Simulation summary

HSE06-D3(BJ)//r2SCAN+rVV10 gives the ligand transfer O* + NbF5 → O-NbF4* + F*, which hands F to a top Cu atom (originally bonded to 1 O) on clean Cu2O(111) (1.24 nm² cell) (remark: not checked against measurements; a ligand has nearly transferred in the adsorbed state; a surface atom is also pulled from its site; an electron probably moves on adsorption; its electronic state is in doubt; other bonds change too; the surface has already gained unpaired spins) an adsorption energy before reaction (negative if bound) of -1.08 eV.
rev-vdW-DF2 predicts that the surface reaction HCHO* → CH2* + O* on the Si-terminated IrSi(011) surface (axes b < a < c) (remark: this method missed its lab check) has an activation barrier from the adsorbed reactant of 1.20 eV and an energy of the transition state relative to the gas-phase reactant of -0.65 eV.
PBEsol ΔSCF on r2SCAN+rVV10 geometries gives an F atom (bonded to Si of the surface; one of 3 alike) of reacted SF6 (split into F3S (on Ni) and 3 × F (on Si)) on bare (010) surface of NiSi (space group Pnma, b < a and b < c) (coverage 0.89 per nm²) (remark: not checked against measurements; the thin slab distorts; the surface is metastable, as it has a lower form; other products may be lower) a core-level F 1s binding-energy shift (relative to F bonded to S in gaseous SF6, after adding the adsorbate-free surface's work function) of -5.01 eV.
DFT (r2SCAN) predicts that an In atom (neighbours O at 2.06, 2.10, 2.13, 2.18 and 2.21 Å; nearest metal Zn at 3.09 Å; 2.35 Å from the defect) at an O vacancy (charge +1; the missing O was bonded to 2 In, 1 Ga and 1 Zn; nearest metals Zn at 2.2 Å, In at 2.3 Å, In at 2.3 Å, Ga at 2.5 Å and Zn at 3.3 Å) in InGaZnO4 in the amorphous state (remark: a learned potential made the glass; the structure isn't a minimum in HSE06; it may ionize in a larger cell; this form is never the stable one in HSE06) has a net s spin on the atom (in its PAW sphere) of 0.004 electrons, a net p spin on the atom (in its PAW sphere) of -0.001 electrons and a net d spin on the atom (in its PAW sphere) of 0.000 electrons.
DFT (r2SCAN) predicts that C at the Al position in AlN (charge -1, atom: C with 3 N at 1.58 to 1.59 Å and 2 Al at 2.21 to 2.23 Å, part of the defect) has a Bader charge of C (ground state) of 0.18 e.
r2SCAN+rVV10 predicts that the band of the antisymmetric Si-O stretch of O bonded to two Si (mixed with the Si-O stretch of OH bonded to Si; the lower in wavenumber of 2 such; one mode per cell) at the reacting site after the step O-H* + O-SiMe2(NMe2)* → (O)2SiMe2* + HNMe2 (earlier: SiMe2(NMe2)2 binds at O-H and loses NMe2 as HNMe2) on a-SiO2 terminated by OH at an areal density of 4.1 nm⁻² (1.5 nm² cell) (remark: such values missed their lab check in r2SCAN+rVV10; one small patch, and a learned potential made the glass; the product may have lower forms) has a harmonic wavenumber of 950 cm-1 and a harmonic wavenumber with D in place of H of 954 cm-1.
r2SCAN+rVV10 predicts that a single Pt adatom on Pt(111) under 3% of biaxial compression (remark: the program warned about an electronic state) has a distance to the nearest Pt atom (at its lowest site) of 2.55 Å, a height above the clean surface's outermost atom (at its lowest site) of 1.95 Å, a Bader charge (at its lowest site) of 0.00 e, a magnitude of its Hirshfeld spin moment (at its lowest site) of 0.00 μB and an energy in the hcp hollow less that in the fcc hollow of 0.198 eV.
RPBE at r2SCAN's lattice predicts that F at the N position in GaN (charge +2, C3v symmetry, atom: the defect's F, with 4 Ga as neighbours) has a single-atom (Einstein) wavenumber (stiffest axis, with all other atoms held, 72-site cell, one k-point) of 247 cm-1.
HSE06 + one-dimensional multiphonon theory gives Mg at the Ga position in β-Ga2O3 (on the Ga site with 6 O neighbours at a mean 2.00 Å, net spin 2 μB at charge +1 and 1 μB at charge 0, in a metastable form at charge 0) (remark: the carrier changes its orbital on the way; the host also self-traps holes; from an extrapolated curve; near or past the s-wave limit, so it only shows fast capture; such values missed their lab check badly, and real capture can be far faster) a direct multiphonon capture cross-section at 300 K (hole capture at charge 0) of 3.2e-16 cm², a direct multiphonon capture cross-section at 150 K (hole capture at charge 0) of 1.4e-16 cm², a direct multiphonon capture cross-section at 450 K (hole capture at charge 0) of 5.3e-16 cm², a direct multiphonon capture coefficient at 300 K (hole capture at charge 0) of 1.9e-09 cm³/s and an activation energy of the capture cross-section near 300 K (hole capture at charge 0) of 0.04 eV.
transition-state theory with Eckart tunneling on PBE0-D3(BJ)//ωB97X-D3(BJ) predicts that the gas-phase reaction Si(CH3)3(OCH3) + Si(NH2)4 → Si(CH3)3(NHSi(NH2)3) + CH3OH (second reactant: a molecular model of an amino group; surface modeled: silicon nitride) (remark: not checked against measurements) has a log10 of the rate constant in cm³ molecule⁻¹ s⁻¹ (100 °C, high-pressure limit) of -33.4, a log10 of the rate constant in cm³ molecule⁻¹ s⁻¹ (200 °C, high-pressure limit) of -29.7, a log10 of the rate constant in cm³ molecule⁻¹ s⁻¹ (300 °C, high-pressure limit) of -27.2 and a log10 of the rate constant in cm³ molecule⁻¹ s⁻¹ (400 °C, high-pressure limit) of -25.5.
PBE0-D3(BJ)//ωB97X-D3(BJ) gives the gas-phase ion-pair formation e⁻ + ScH(vinyl)2 → ScH(vinyl)⁺ + C2H3⁻ + e⁻ (remark: not checked against measurements) a thermochemical threshold energy at 0 K of 8.98 eV.
rev-vdW-DF2//r2SCAN+rVV10 gives the etch step (*Ge)3GeH + HBr(g) → (*Ge)3GeBr + H2(g) (HBr replacing H) on Ge(111), with one H on each top Ge atom (1.25 nm² cell) (remark: r2SCAN+rVV10 missed its lab check on barriers) an activation barrier (from the adsorbed state) of 0.88 eV, a transition-state energy (relative to the separated reactants) of 0.72 eV, a reverse barrier (from the adsorbed products) of 1.74 eV and an overall barrier (largest rise from any state to a later one, desorption included) of 0.88 eV.
ωB97M-V//ωB97X-D3(BJ) predicts that the gas-phase dissociation GeMe3(OMe) → GeMe3 + OCH3 (remark: not checked against measurements) has a bond dissociation energy at 0 K of 3.97 eV.
DD-RSH-CAM gives Re at the C position in 4H-SiC (on the 2a site with 4 Si neighbours at a mean 1.89 Å) (remark: a further charge may be stable) a highest stable charge of 3 e and a lowest stable charge of -1 e.
ωB97M-V//PBE0-D3(BJ) predicts that the gas-phase reaction V(iPr)4 → V(iPr)3 + iPr has a bond dissociation enthalpy at 298 K of 184.3 kJ/mol, a Gibbs energy of reaction at 298 K and 1 bar of 125 kJ/mol, a Gibbs energy of reaction at 500 K and 1 bar of 85 kJ/mol and a Gibbs energy of reaction at 700 K and 1 bar of 46 kJ/mol.
hybrid DFT (HSE06) gives tetragonal (P42/nmc) Hf0.5Zr0.5O2 (stress-free, one quasi-random Hf16Zr16O64 cell) a shortest edge of the pseudocubic cell of 5.066 Å, a middle edge of the pseudocubic cell of 5.066 Å and a longest edge of the pseudocubic cell of 5.194 Å.
r2SCAN molecular dynamics gives the recoil ejection of CuF from the surface of initially clean Cu(111) with 4.6 F atoms added per nm² (kick along the outward normal to the group CuF as a whole with ligands that it shared with its neighbours, which has 9 Cu-Cu and 2 F-Cu bonds to the surface and whose Cu lies 1.45 Å below the highest atom, 0.66 nm² cell at 0 K) (remark: not checked against measurements; may be off, as the trajectory didn't conserve energy well) an outward kinetic energy left to the CuF once it has escaped (estimated after a recoil of 5.387 eV) of 0.29 eV.
hybrid DFT (HSE06) predicts that orthorhombic Pca2_1 HfO2 doped with Sn on 6.25% of the cation sites, with uncompensated vacancies on 3.12% of the O sites (stress-free, one quasi-random Hf30Sn2O62 cell) (remark: not checked against measurements) has a calculated band gap (counting any defect levels) of 3.59 eV.
hybrid DFT (HSE06) gives a defect pair of an O vacancy defect and C at the N position in Si2N2O [Cmc21, #36] (charge 0, spin 1/2, about C1 symmetry, nucleus: O with 2 Si at 1.63 Å, 2.89 Å from the atom with the most spin) a principal ¹⁷O hyperfine value (smallest in size) of -3.33 MHz, a principal ¹⁷O hyperfine value (middle in size) of -3.43 MHz, a principal ¹⁷O hyperfine value (largest in size) of -11.1 MHz and a core-polarization part of the isotropic ¹⁷O hyperfine coupling of 1.83 MHz.
optB88-vdW//rev-vdW-DF2 gives Co(CH2CCH2)(CO)2 adsorbed on Co(0001) (remark: the same calculation in rev-vdW-DF2 missed its lab check; some starts fell apart, so it may be short-lived) a formation energy (against Co(s), CH4(g), H2O(g) and H2(g)) of 5.57 eV.
r2SCAN + a Boltzmann size-effect model predicts that LiPt [P-6m2, #187] ((10-10) top surface, current in that plane and perpendicular to [-12-10], single crystal with fully diffuse surfaces) (remark: not checked against measurements; its bulk resistivity comes from a calculation that missed its lab check) has a thin-film resistivity at 295 K (5 nm thick) of 47.0 μΩ cm, a thin-film resistivity at 295 K (10 nm thick) of 31.0 μΩ cm and a thin-film resistivity at 295 K (20 nm thick) of 21.8 μΩ cm.
DFT (r2SCAN) predicts that sphalerite-structure GaN:(Zn,Nb) with 4.17 at.% Zn and 2.08 at.% Nb relative to all cations (stress-free, one quasi-random Ga45Zn2NbN48 cell) (remark: not checked against measurements) has an energy relative to the wurtzite phase of 23.5 meV per formula unit.
scalar-relativistic r2SCAN predicts that an isolated pair of neutral Rb and Hg atoms (lowest electronic state found, spin-unrestricted) has an expectation value of S² (0.8 Å apart) of 0.77, an expectation value of S² (0.9 Å apart) of 0.76, an expectation value of S² (1 Å apart) of 0.76, an expectation value of S² (1.1 Å apart) of 0.76, an expectation value of S² (1.2 Å apart) of 0.76 and an expectation value of S² (1.3 Å apart) of 0.76.
r2SCAN ΔSCF on r2SCAN+rVV10 geometries predicts that a C atom (bonded to 3 H and N; one of 8 alike) of intact adsorbed Hf(NMe2)4 on pristine aluminum (111) substrate (coverage 0.91 per nm²) (remark: not checked against measurements; the hole is probably overscreened in this small cell) has a core-level C 1s binding-energy shift (relative to C bonded to 3 H and N in gaseous Hf(NMe2)4, after adding the adsorbate-free surface's work function) of -1.09 eV and a final-state (screening) part of the C 1s shift (relative to C bonded to 3 H and N in gaseous Hf(NMe2)4, after adding the adsorbate-free surface's work function) of -2.07 eV.